Computed values

Crystal, System, Theory, Remark, Result
clean (0001) surface of ruthenium, "reaction MoO2Cl2 → MoO2Cl* + Cl* at a full inhibitor layer of trimethoxy(propyl)silane (bound by Si(nPr)(OMe)3 → SiC6H15O3* + ½ H2; 1.9 per nm²), 1.57 nm² supercell", r2SCAN+rVV10, "not checked against measurements; the inhibitors move aside, over an unknown barrier", "reaction energy before product desorption, relative to the separated reactants -3.04 eV"
native copper oxide modeled as Cu2O(100) with 5.6 bridging OH nm⁻², "reaction [C4H9S]* + MoCl5 → Cl* + [C4H9S]MoCl4 at a full inhibitor layer of butanethiol (bound by BuSH + OH* → C4H9S* + H2O; 5.6 per nm²), 1.43 nm² supercell", HSE06-D3(BJ)//r2SCAN+rVV10, "not checked against measurements; a surface atom is drawn up, over an unknown barrier; its electronic state is in doubt; other bonds change too", "reaction energy before product desorption, relative to the separated reactants 0.70 eV"
the reaction MoO(acac)2* → Mo(acac)2* + O* on Mo(110), acac: acetylacetonate, optB88-vdW//rev-vdW-DF2, this method puts whole depositions too far uphill, reaction energy at infinite separation of the adsorbed species -0.74 eV
the reaction CH3C(O)CHC(CH2)O* → CH3C(O)CHC(CH)O* + H* on Si-terminated CoSi2(111), -, rev-vdW-DF2, not checked against measurements, reaction energy at infinite separation of the adsorbed species -0.04 eV